Computed values

crystal; space group; system; functional; remark; surface energy per unit area [J/m2]
ScGeO(001); No. 129; -; r2SCAN; -; 1.06
tin niobium oxide (SnNbO4); No. 8; (010) surface; r2SCAN; -; 0.63
BaHfS3; Pnma; (001) surface; r2SCAN+rVV10; -; 0.80
cesium silver zirconium telluride (Cs2Ag2ZrTe4); No. 21; (010) surface; r2SCAN+rVV10; may be polar; 0.73
palladium germanide (Pd5Ge2); No. 15; (110) surface; RPBE; -; 0.93
Ca2Sn2As3P(22-1); No. 5; -; r2SCAN+rVV10; perhaps lowered by a distortion; 0.66
copper magnesium indium sulfide (Cu2MgIn2S5); No. 21; (041) surface; r2SCAN; may be polar; 0.65
Zr4Cu2O; Fd-3m; (100) surface; r2SCAN+rVV10; -; 2.25